{"compound": "SiO₂ layer on the 4H-SiC(11-20) surface", "system": "C atom (bonded to 1 C at 1.57 Å and 3 Si at 1.91 to 1.96 Å; 1.7 Å from the defect's centre; 5.2 Å into the 4H-SiC from the interface) at a Si vacancy (charge +1; spin moment 1 μB; 5.3 Å into the 4H-SiC from the interface) in a stack", "method": "r2SCAN ΔSCF on HSE06 geometries", "remark": "atoms' shifts narrowly missed their lab check; one small model of the interface; the mean of any spin-split line; atoms move off their sites", "core-level C 1s binding-energy shift (relative to the mean line inside the 4H-SiC without the defect) [eV]": 1.08}
{"compound": "wurtzite gallium nitride", "space_group": "#186", "system": "Be(Ga)-Al(Ga) complex, charge 0, Cs symmetry, local vibrational mode: the 5th highest of 8, in a phonon gap", "method": "r²SCAN", "share of the mode's kinetic energy (on an N 1.88 Å from the defect's Al)": 0.42, "share of the mode's kinetic energy (on the defect's Be)": 0.17, "share of the mode's kinetic energy (on the defect's Al)": 0.12, "share of the mode's kinetic energy (on an N 1.72 Å from the defect's Be, the higher in share of 2 such)": 0.08, "share of the mode's kinetic energy (on an N 1.72 Å from the defect's Be, the lower in share of 2 such)": 0.02}
{"compound": "a bilayer of GaSe-type Ga2SeTe (Te-Ga-Ga-Se from the bottom) on ZrSe2 in AbC CbbC stacking", "system": "sites lettered from the bottom, anions in capitals, strained to a common lattice", "method": "rev-vdW-DF2", "remark": "not checked against measurements; rough, as the gap is nearly or fully closed", "electrostatic potential step (vacuum above minus below) [mV]": 19.8}
{"compound": "•Ga≡N3 defect near the interface of SiO₂ on polar-face Al₀.₂₅Ga₀.₇₅N", "system": "0.6 Å into the Al0.25Ga0.75N from interface 1, the metal face, (0001), of Al0.25Ga0.75N against SiO2, total charge 0, reaction: among the atoms of Ga-Cl + H2O, a step that breaks Al-Cl and forms Al-O", "method": "RPBE", "remark": "one path at one site in one model; a more direct path may be much lower; may include a change elsewhere in the stack; the reactants have a lower arrangement; not checked against measurements", "forward barrier [eV]": 0.45}
{"compound": "added carbon atom in amorphous Ta₅₀N₃₂O₁₈", "system": "one periodic cell, bottleneck saddle of the easiest infinite path, local environment N (1.46 Å), Ta (2.15, 2.17, 2.26, 2.27, 2.60 Å), ZPE-uncorrected", "method": "RPBE on rescaled r2SCAN geometries", "remark": "not checked against measurements; for H in metallic glasses such barriers are mostly above the measured ones; a learned potential made the glass", "activation energy of permeation (per atom, from diamond) [eV]": 2.58}
{"compound": "the reaction MoHCp(CO)3* + H* → MoH(CO)3* + CpH* on Mo(110) precovered with 11.4 H per nm²", "system": "1.75 nm² cell", "method": "RPBE//rev-vdW-DF2", "remark": "it may split as it lands; the barrier may be far too high, as the path may not begin at the reactant's lowest pose; the path's real top is probably higher; only an estimate, as no saddle converged", "activation barrier from the separately adsorbed reactants [eV]": 3.74}
{"compound": "hexagonal lanthana", "space_group": "#164", "system": "F(O)-Al(La) complex, net charge 0, electron spin 1/2, host O site with 6 bonds to La averaging 2.73 Å, symmetry close to C1", "method": "r2SCAN on HSE06 geometries", "remark": "the cell is far too small for this state", "net spin on all the Al atoms [electrons]": 0.00, "net spin on all the F atoms [electrons]": 0.00, "net spin on all the La atoms [electrons]": 0.56, "net spin on all the O atoms [electrons]": 0.43}
{"compound": "an antiparallel bilayer of MgBr2 on GaSe in AbbA CbA stacking", "system": "sites lettered from the bottom, anions in capitals, strained to a common lattice", "method": "LDA", "remark": "not checked against measurements", "energy relative to AbbA BaC stacking [meV per unit cell]": -0.16, "interlayer spacing between the facing atomic planes [Å]": 3.139, "electrostatic potential step (vacuum above minus below) [mV]": 147.4, "interlayer shear mode of rigid layers [cm-1]": 14.4, "interlayer breathing mode of rigid layers [cm-1]": 27.6}
{"compound": "a-GeSe", "system": "reaction Ge-Ge + NH3 → Ge-NH2 + H-Ge of one molecule with one Ge-Ge bond, scission of a representative 2.47 Å Ge–Ge bond, attacked end attached to 2 Se and 2 Ge, leaving end to 2 Se and 2 Ge at 91°, 102° and 151° relative to the scissile bond", "method": "PBE0-D3(BJ) on r2SCAN+rVV10 geometries", "remark": "barely checked against measurements; a learned potential made the glass; probably about 0.2 eV too low, to judge by coupled cluster on molecules", "transition-state energy (relative to the free gas and the empty glass) [eV]": 2.14, "activation barrier (from the molecule's lowest state beside the bond) [eV]": 2.26}
{"compound": "bixbyite yttria", "system": "Ni(Y), defect charge -1, spin quantum number 1, Y lattice site coordinated to 6 O, ⟨d⟩ = 2.28 Å, point symmetry approx. S₆", "method": "HSE06", "net spin on all the Ni atoms [electrons]": 1.77, "net spin on all the O atoms [electrons]": 0.21, "net spin on all the Y atoms [electrons]": 0.01}
{"compound": "SiH₄_ads + F_ads → SiH₃_ads + HF_ads on the Si-terminated tetragonal WSi₂(112) surface pre-covered by 16.9 fluorine atoms per square nanometre", "system": "simulation cell of 1.24 nm² in the surface plane", "method": "harmonic transition-state theory on rev-vdW-DF2", "remark": "this method missed its lab check on clean surfaces' barriers; the surface itself rearranges; the layer rearranges into a higher form than its reference, and a lower one may exist; the layer has a lower arrangement that the search missed; may include a further rebuilding of the surface", "log10 of the backward rate constant in s⁻¹ (300 °C, per site at unit coverages)": -0.4}
{"compound": "cobalt", "space_group": "#194", "system": "shear plane (0001), shear direction [1-100], remaining stresses zero", "method": "PBEsol", "shortest Co-Co distance (among the unstrained crystal's neighbours, at the highest stress) [Å]": 2.37, "longest Co-Co distance (among the unstrained crystal's neighbours, at the highest stress) [Å]": 2.62}
{"compound": "Si(110), with one H on each top Si atom", "system": "etch step (*Si)(*SiH)2Si• + SF6(g) → (*Si)(*SiH)2SiF + SF5(g) (the dangling bond taking F from SF6), 1.25 nm² cell", "method": "RPBE//r2SCAN+rVV10", "remark": "r2SCAN+rVV10 missed its lab check on barriers; semilocal DFT tends to lower or remove radicals' barriers", "activation barrier (from the adsorbed state) [eV]": 0.22, "transition-state energy (relative to the separated reactants) [eV]": 0.23, "reverse barrier (from the adsorbed products) [eV]": 1.93, "overall barrier (largest rise from any state to a later one, desorption included) [eV]": 0.23}
{"compound": "otherwise clean 2×1-reconstructed Ge(001) under an in-plane strain of −3.0%", "system": "reaction SiH2Cl* → SiH2* + Cl* (decomposition of an adsorbed fragment; the group's Cl moves to a surface Ge atom that is three or more bonds from its site, and its Si atom bonds to a surface Ge atom that is two bonds from its site) at the two atoms of one dimer (Ge-SiH2Cl and Ge-Cl), 2.41 nm² slab cell", "method": "transition-state theory on rev-vdW-DF2//r2SCAN+rVV10", "remark": "r2SCAN+rVV10 missed its lab check on barriers; a higher saddle may lie on the way; a state with two lone dangling bonds may have a lower, spin-polarized form; other bonds change too; the reference surface relaxed to a lower form", "log10 of the rate constant of crossing the barrier in s⁻¹ (300 °C)": 3.5, "log10 of the rate constant of crossing the barrier in s⁻¹ (400 °C)": 4.8, "log10 of the rate constant of crossing the barrier in s⁻¹ (500 °C)": 5.7}
{"compound": "TiAlN2", "space_group": "I41/amd", "system": "interstitial He, another low site, He next to 1 Al and 2 N, 0.95 Å from the nearest ideal Al site", "method": "r²SCAN", "Bader charge of He [e]": -0.11, "Bader volume of He [Å³]": 3.4}
{"compound": "a-Si₃N₄ slab carrying 4.3 F and 4.3 NH per nm² of surface", "system": "etch step (*N)2(*NH)SiF + HF(g) + HF(g) → (*N)(*NH)SiF2 + *NH + HF(g) (HF breaking the Si-N back bond (to *N), with a second HF as the proton's relay), Si site with initial bond lengths Si-F 1.59 Å and Si-N 1.69, 1.80, 1.84 Å, breaking the 1.80 Å bond, 1.16 nm² cell", "method": "RPBE//r2SCAN+rVV10", "remark": "not checked against measurements; its edge-sharing tetrahedra may be unusually reactive; one patch of a glass that a learned potential made; one site of one small amorphous model; the surface is metastable, as it has a lower form", "reaction energy (from the separated reactants to the adsorbed products, before desorption) [eV]": 0.04}
{"compound": "2,3-dimethylbutadiene (dmbd) ligand-loss step Ru(dmbd)(CO)₃* → Ru(CO)₃* + dmbd* on Ru(0001) precovered with 3.8 CO per nm²", "system": "1.59 nm² cell, dmbd: 2,3-dimethylbutadiene", "method": "RPBE//rev-vdW-DF2", "remark": "the barrier may be far too high, as the top wasn't joined to the reactant; no saddle, as the path falls straight to the products", "energy of the proposed path's top relative to the gas-phase reactant [eV]": 0.72}
{"compound": "zinc blende gallium phosphide", "system": "V(P)-Te(P) complex, charge +2, atom: Te with 4 Ga at 2.63 to 2.82 Å, part of the defect", "method": "PBEsol ΔSCF on r2SCAN geometries", "remark": "such values missed their lab check, which had only other elements; one k-point can split like atoms by about 0.3 eV", "core-level Te 3d binding-energy shift (relative to Te on P's site at charge +1) [eV]": 0.12}
{"compound": "gaseous Mn(OH)(acac)", "system": "name: (acetylacetonato)(hydroxo)manganese", "method": "binary-encounter-Bethe (BEB) theory on Hartree-Fock orbitals with an ωB97M-V threshold", "remark": "not checked against measurements", "electron-impact ionization rate coefficient (Maxwellian electrons, kT = 2 eV) [m³/s]": 3.4e-16, "electron-impact ionization rate coefficient (Maxwellian electrons, kT = 3 eV) [m³/s]": 2.7e-15, "electron-impact ionization rate coefficient (Maxwellian electrons, kT = 5 eV) [m³/s]": 1.8e-14, "electron-impact ionization rate coefficient (Maxwellian electrons, kT = 10 eV) [m³/s]": 1e-13}
{"compound": "a-In–Ga–Zn–O with cation ratio In:Ga:Zn = 1:4:1", "system": "O atom (bonded to 3 Ga; 2.90 Å from the defect) at interstitial H (charge -1; as a hydroxyl; nearest metals Ga at 2.4 Å, Ga at 2.5 Å, Ga at 2.6 Å, Ga at 3.0 Å and In at 3.1 Å)", "method": "LAK on r2SCAN geometries", "remark": "such values missed their lab check; a learned potential made the glass; metals trap two of the electrons, and in HSE06 such forms are almost never as stable as charge +1", "quadrupole coupling C_Q of ¹⁷O [MHz]": 4.71}
{"compound": "CH₃CH₂CH₂CH₂* → CH₃CH₂CH₂CH* + H*, Al/Cu-terminated η2-CuAl(001), axes b < c < a", "method": "r2SCAN+rVV10//rev-vdW-DF2", "remark": "the same calculation in rev-vdW-DF2 missed its lab check; the barrier may be too low, as DFT didn't follow the whole path", "activation barrier from the adsorbed reactant [eV]": 1.85}
{"compound": "monoclinic ZrO2", "space_group": "P21/c", "system": "Ga on Zr's site, net spin 2 μB at charge +1 and 1 μB at charge 0, in a metastable form at charge +1", "method": "HISS", "remark": "the same atoms are lower as another defect; such values missed their lab check", "effective phonon energy (charge +1, along the +1/0 configuration coordinate) [meV]": 34, "relaxation energy (charge 0, from the geometry of charge +1) [eV]": 1.44, "Huang Rhys factor (charge 0, from the geometry of charge +1)": 35, "effective phonon energy (charge 0, along the +1/0 configuration coordinate) [meV]": 37, "emission width at 0 K (electron capture at charge +1) [eV]": 0.59}
{"compound": "periclase (magnesium oxide)", "system": "V(Mg), N↑ − N↓ equivalent to 4 μB at q = +2 and 3 μB at q = +1", "method": "DD-r2SCAN", "remark": "the spin is unsure", "mass-weighted displacement ΔQ between the charge states (+2/+1) [amu^½ Å]": 1.61, "largest displacement of an atom between the charge states (+2/+1) [Å]": 0.15}
{"compound": "Be-Hf co-doped h-BN-like AlN (12.5% Be, 12.5% Hf of cation sites), constrained to be planar", "system": "fully relaxed, single Al₃₆Be₆Hf₆N₄₈ SQS", "method": "HSE06 on r2SCAN+rVV10 geometries", "remark": "this method missed its lab check", "calculated band gap (counting any defect levels) [eV]": 2.59}
{"compound": "the reaction IrF6* → IrF5* + F* on Ir(111) precovered with 5.8 CO per nm²", "system": "1.03 nm² cell", "method": "harmonic transition-state theory on RPBE//rev-vdW-DF2", "remark": "may be too fast, as any rise to the separated fragments isn't counted", "log10 of the forward rate constant in s⁻¹ (200 °C)": 11.4, "log10 of the forward rate constant in s⁻¹ (300 °C)": 11.7, "log10 of the forward rate constant in s⁻¹ (400 °C)": 11.8, "log10 of the reaction probability per collision from the gas (300 °C, if the layer doesn't block it)": -3.5}
{"compound": "wurtzite aluminum nitride", "space_group": "#186", "system": "Ti(Al)-O(N) complex, charge 0, spin 1, about Cs symmetry, nucleus: Al with 3 N at 1.85 to 1.88 Å and 1 O at 1.86 Å, 3.18 Å from the atom with the most spin, mean of 2 alike", "method": "PBEsol on HSE06 geometries", "remark": "the isotropic part lacks core polarization", "isotropic ²⁷Al hyperfine coupling a [MHz]": 4.47, "axial ²⁷Al hyperfine coupling b (A∥ = a + 2b) [MHz]": 0.39}
{"compound": "a-In–Ga–Zn–O with cation ratio In:Ga:Zn = 2:3:1", "system": "H atom (of a hydroxyl; nearest O at 1.011 and 1.53 Å; its O has Ga at 1.88 Å (which has 4 O), Ga at 1.95 Å (5 O)) at interstitial H (charge +1; as a hydroxyl; nearest metals Ga at 2.3 Å, Ga at 2.5 Å, Ga at 2.5 Å, Ga at 2.9 Å and Zn at 3.0 Å)", "method": "HSE06 on r2SCAN geometries", "remark": "such values missed their lab check, which had only other elements; a learned potential made the glass; includes a lasting rearrangement of the glass", "quadrupole coupling C_Q of ²H [MHz]": 0.167, "field-gradient asymmetry η": 0.15}
{"compound": "an extra Mo atom in amorphous ZrSiO4", "system": "charge +2, Fermi level at mid-gap, mean over cells' lowest sites", "method": "PBEsol on r2SCAN geometries", "remark": "not checked against measurements; a learned potential made the glass; this method may prefer other sites", "solution energy (against bulk Mo) [eV]": 2.03, "solution energy (against a free Mo atom) [eV]": -5.09}
{"compound": "polar orthorhombic (Pca21) ZrO2 with La on 12.5% of the cation sites and compensating vacancies on 3.12% of the O sites", "system": "clamped to the polar phase's (001) plane at 0% biaxial strain, in its own lowest orientation, one quasi-random Zr28La4O62 cell", "method": "r2SCAN+rVV10", "remark": "the best-oriented polar phase is strongly distorted", "mean Bader charge of La [e]": 2.15, "mean Bader charge of Zr [e]": 2.68, "mean Bader charge of O [e]": -1.35}
{"compound": "single W adatom on Cu(111) with Bi in a quarter of its top layer", "method": "PBEsol", "remark": "not checked against measurements; the adatom is metastable, as it's lower once it enters or rearranges the surface; functionals disagree on its spin; the added element's arrangement is assumed", "hopping diffusion barrier in the easiest direction [eV]": 0.743, "barrier for exchange with a surface atom [eV]": 0.823}
{"compound": "V_O carrying 2 extra F atoms near the Al₂O₃/In₀.₅Ga₀.₅As(110) heterointerface", "system": "in a-Al₂O₃, 0.3 Å from In₀.₅Ga₀.₅As/Al₂O₃ interface 1 at the top In₀.₅Ga₀.₅As(110) surface", "method": "HISS", "remark": "one site in one model; includes a wider rearrangement of the stack; not checked against measurements", "binding energy (positive if bound) relative to 2 free F atoms (charge 0 before and after) [eV]": 9.68, "binding energy (positive if bound) relative to 2 free F atoms (Fermi level at mid-gap of In0.5Ga0.5As) [eV]": 9.68, "binding energy (positive if bound) relative to 2 free F atoms (Fermi level at the CBM of In0.5Ga0.5As) [eV]": 9.68}
{"compound": "a-Ga-Zn-O (cation ratio Ga:Zn = 5:1)", "system": "O atom (bonded to 3 Ga; 2.84 Å from the defect) at an O vacancy with one H 2.0 Å away (charge -1; as H on metal; the missing O was bonded to 3 Ga; the metals nearest to the vacant site are Ga at 1.2 Å, Ga at 1.5 Å, Ga at 2.9 Å, Ga at 3.3 Å and Ga at 3.5 Å)", "method": "HSE06 on r2SCAN geometries", "remark": "such values missed their lab check; a learned potential made the glass; metals trap two of the electrons; includes a lasting rearrangement of the glass", "quadrupole coupling C_Q of ¹⁷O [MHz]": 5.96}